{"formula": "α-cristobalite SiO2(101) with 4.9 single silanols per nm²", "case": "Si atom (in C3H9NSi; bonded to N and C, and to O of the surface) of the adsorbed product of the step O-SiMe2(NMe2)* + H → O-SiMe(NMe2)* + CH4 (earlier: SiMe2(NMe2)2 binds at O-H and loses NMe2 as HNMe2), coverage 0.61 per nm²", "xc": "PBEsol ΔSCF on r²SCAN+rVV10 geometries", "remark": "its lab check passed, but had no case like this; the product may have lower forms", "EB(Si 2p3/2) (adsorbate-free surface E_vac = 0, calibrated to one experimental line) [eV]": 106.93, "binding energy offset of the silicon 2p3/2 photoemission peak from the substrate's own peak [eV]": -1.47}
{"formula": "reaction AsO₂(OH)(g) + e⁻ → AsO(OH)(g) + O⁻(g)", "xc": "CCSD(T)//ωB97X-D3(BJ)", "remark": "not checked against measurements", "0 K thermochemical limit for the reaction [eV]": 1.57}
{"formula": "rhenium–bismuth neutral-atom pair in isolation", "case": "lowest electronic state found, relative to the separate atoms", "xc": "scalar-relativistic r²SCAN", "remark": "not checked against measurements; lacks spin-orbit coupling, which matters here", "interatomic potential energy U(r) at r = 2 Å [eV]": 2.806, "interatomic potential energy U(r) at r = 2.2 Å [eV]": -0.511, "interatomic potential energy U(r) at r = 2.4 Å [eV]": -1.556}
{"formula": "monoclinic IGZO", "sg": "P2/m", "case": "In vacancy neighboring a Si dopant on a Ga site, Ga and Zn ordered in rows, charge -1, spin 1/2, on the In site with 6 O at a mean 2.19 Å, about C1 symmetry", "xc": "PBEsol on HSE06 geometries", "total spin population on the Ga atoms [electrons]": 0.00, "total spin population on the In atoms [electrons]": -0.01, "total spin population on the O atoms [electrons]": 0.96, "total spin population on the Si atoms [electrons]": 0.00, "total spin population on the Zn atoms [electrons]": 0.06}